Calculated properties

| crystal | space group | case | functional | remark | result |
|---|---|---|---|---|---|
| tetragonal EuCuTeF | P4/nmm, #129 | (102) facet, CuF-terminated, with Te beneath, from the bulk band edges | r²SCAN | - | electron affinity 2.23 eV |
| Li2(OH)I | Pnma | Ho on Li's site, in the growth that favours it most | r2SCAN with HSE06 band edges | - | formation energy with Fermi level at valence band top (charge +2) -0.63 eV; formation energy with Fermi level at valence band top (charge +1) 2.81 eV; formation energy with Fermi level at valence band top (charge 0) 7.45 eV; formation energy with Fermi level at valence band top (charge -1) 12.57 eV; formation energy with Fermi level at valence band top (charge -2) 18.80 eV |
| monoclinic Pt2CrSe6 | C2/m, #12 | - | r2SCAN+rVV10 | - | theoretical layer band gap 0.00 eV |
| hafnium tin carbide MAX phase | - | (10-10) facet, terminated by Sn (out of Hf2Sn), with 2 Hf (out of Hf2Sn) and 2 C beneath | r²SCAN | - | tensile surface stress averaged over directions 1.8 N/m |
| BaPr2MnS5 | I4/mcm | (101) surface, ending in S over BaMn, from the bulk band edges | r²SCAN | 4f levels left out | electron affinity 3.03 eV |
| orthorhombic La3GaO6 | Cmc21, #36 | substitutional Dy on the La site, crystallographic site 8b, atomic coordinates (0.19, 0.39, 0.04) | r2SCAN with HSE06 band edges | further charges may be stable | unpaired electrons outside 4f shells (charge +2) 0.00; unpaired electrons outside 4f shells (charge +1) 1; unpaired electrons outside 4f shells (charge 0) 0.00 |
| tetragonal KNa2O(OH) | I4mm, #107 | native Na interstitial | HSE | - | transition level above valence band (+1/0) 3.80 eV; transition level below conduction band (+1/0) 0.04 eV |
| monoclinic CaCdSn2Se4 | P2/m, #10 | H at an interstitial site, Δμ at the growth limit of lowest defect ΔHf | r2SCAN+rVV10 with HSE06 band edges | - | formation energy with Fermi level at valence band top (charge +1) 1.57 eV; formation energy with Fermi level at valence band top (charge -1) 1.91 eV |
| Ni2P2Se3S3 | P1 | (112) surface, ending in S (out of PS) over Se, Ni, P (out of PS) and S, from the bulk band edges | r2SCAN+rVV10 | - | electron affinity 4.54 eV |
| monoclinic potassium tetrafluoroargentate(II) | - | (11-1) facet, KF-terminated, with F, F, KF and 2 Ag beneath, from the bulk band edges | r²SCAN | - | electron affinity 4.41 eV |
| WMo | Fd-3m | dilute Hf solute | r²SCAN | it replaces Mo | heat of solution at saturation 0.11 eV; change of volume 3.8 Å³ per solute atom; strongest binding with a neighbouring vacancy 0.09 eV |
| β-trilithium phosphate | - | substitutional S on the O site, crystallographic site 4b, atomic coordinates (0.21, 0.69, 0.4) | r2SCAN with HSE06 band edges | - | zero phonon line (electron capture at charge +1) 6.62 eV; relaxation energy (electron capture at charge +1) 1.18 eV; mean phonon energy (electron capture at charge +1) 81 meV; lower bound on the Huang Rhys factor (electron capture at charge +1) 14.5; classical barrier to nonradiative capture (electron capture at charge +1) 6.29 eV; emission peak if radiative (electron capture at charge +1) 5.44 eV |